r²SCAN shifted to the HSE06 gap run on Ca3Mn3N5 (space group P-1) finished: theoretical absorption threshold measured from the band-gap energy = 0.06 eV, absorption threshold for vertical transitions at α = 10 μm⁻¹ = 1.41 eV, direct optical absorption coefficient α at λ = 589 nm = 24 per μm, theoretical maximum power conversion efficiency of a 0.5 μm thick solar cell from direct absorption = 31.9 %